formula; space group; theory; result
Al2CaSi6O16; P1, #1; r²SCAN; "optical dielectric constant 2.31; lowest zone-center optical phonon frequency 45 cm⁻¹; highest optical phonon frequency for q → 0 including the nonanalytic term 1260 cm⁻¹"
calcite-type VBO3; R-3c; HSE06, on the structure from r2SCAN+U; optical dielectric constant 4.05
In2SiO5; Pnnm, #58; HSE; "optical dielectric constant 3.00; lowest zone-center optical phonon frequency 69 cm⁻¹; highest optical phonon frequency for q → 0 including the nonanalytic term 1003 cm⁻¹"
Mg2Cd3Se5; Cmc21; r²SCAN; "optical dielectric constant 5.32; lowest zone-center optical phonon frequency 39 cm⁻¹; highest optical phonon frequency for q → 0 including the nonanalytic term 308 cm⁻¹"
Ca3Si9B36C; R3m, #160; r²SCAN; "optical dielectric constant 8.78; lowest zone-center optical phonon frequency 169 cm⁻¹; highest optical phonon frequency for q → 0 including the nonanalytic term 1060 cm⁻¹; mean infrared-active phonon frequency 226 cm⁻¹"
CdMg2Se3; Cc, #9; HSEsol; "optical dielectric constant 4.80; lowest zone-center optical phonon frequency 44 cm⁻¹; highest optical phonon frequency for q → 0 including the nonanalytic term 328 cm⁻¹"
MgTi2O10P2; P21/c, #14; r2SCAN0; "optical dielectric constant 3.21; lowest zone-center optical phonon frequency 115 cm⁻¹; highest optical phonon frequency for q → 0 including the nonanalytic term 1270 cm⁻¹"
TaMgLaCaO6; P21, #4; r2SCANh; "optical dielectric constant 3.95; lowest zone-center optical phonon frequency 87 cm⁻¹; highest optical phonon frequency for q → 0 including the nonanalytic term 807 cm⁻¹"
CrMgP2O7; C2, #5; HSE06, on the structure from r2SCAN+U; optical dielectric constant 2.81
Cu7BiO12; Im-3, #204; PBEsol+U, on the structure from r2SCAN+U; optical dielectric constant 42.57
GaInSe3; P61, #169; r2SCANh; "optical dielectric constant 6.33; lowest zone-center optical phonon frequency 30 cm⁻¹; highest optical phonon frequency for q → 0 including the nonanalytic term 285 cm⁻¹"
WY3O7; Cmcm, #63; HSE06, on the structure from r2SCAN+U; optical dielectric constant 4.20